DFT results

| Compound | System | Functional | Remark | C_Q (e²qQ/h) of ¹⁷O [MHz] |
|---|---|---|---|---|
| amorphous InGaZnO4 | O atom (bonded to 3 In and 1 Ga; 3.26 Å from the defect) at an O vacancy (charge 0; the missing O was bonded to 3 In and 1 Ga; nearest metals In at 1.9 Å, In at 2.0 Å, In at 2.5 Å, Ga at 2.5 Å and Ga at 2.9 Å) | LAK on r2SCAN geometries | such values missed their lab check; a learned potential made the glass | 2.05 |